Calculated properties

compound; symmetry; theory; remark; result
Cs2Ag2TiSe4; C222; PBEsol; -; "harmonic average of the effective mass of holes over crystal directions 0.728 m0; G_VRH 14.44 GPa; Young's modulus E in the Hill approximation 36.42 GPa; Poisson's ratio νH in the Hill approximation 0.261; polycrystalline longitudinal sound velocity 2.899 km s⁻¹"
HfTeCl2; R3m; PBEsol; -; "harmonic average of the effective mass of holes over crystal directions 0.523 m0; G_VRH 26.00 GPa; Young's modulus E in the Hill approximation 70.23 GPa; elastic tensor component C11 135.5 GPa; elastic tensor component C12 93.94 GPa"
PtSiS3; C2/m; r2SCAN+rVV10; -; harmonic average of the effective mass of holes over crystal directions 0.997 m0
CsCuCdSe2; Cmme; PBEsol; -; "harmonic average of the effective mass of holes over crystal directions 0.992 m0; G_VRH 9.36 GPa; Young's modulus E in the Hill approximation 24.36 GPa; Poisson's ratio νH in the Hill approximation 0.301; polycrystalline longitudinal sound velocity 2.459 km s⁻¹"
CsScSSe; R3m; MS-B86bl; doubtful; harmonic average of the effective mass of holes over crystal directions 0.597 m0
PbGe2Br6; C2/m; r2SCAN+rVV10; doubtful; harmonic average of the effective mass of holes over crystal directions 1.072 m0
YInS3; Pnma; PBEsol; doubtful; harmonic average of the effective mass of holes over crystal directions 0.573 m0
K2Zn2AsSb; P-6m2; mBJ; -; harmonic average of the effective mass of holes over crystal directions 0.213 m0
Be4ZnCdSe6; P1; LDA; -; harmonic average of the effective mass of holes over crystal directions 0.337 m0
Sr3Y4O9; R3; r2SCAN; doubtful; harmonic average of the effective mass of holes over crystal directions 1.854 m0
ScGaAl2N4; R3m; PBEsol; -; "harmonic average of the effective mass of holes over crystal directions 0.754 m0; G_VRH 57.00 GPa; Young's modulus E in the Hill approximation 154.6 GPa; elastic tensor component C11 315.0 GPa; elastic tensor component C12 121.6 GPa"
Ba3SiSe3SO; Cm; AK13; doubtful; harmonic average of the effective mass of holes over crystal directions 2.539 m0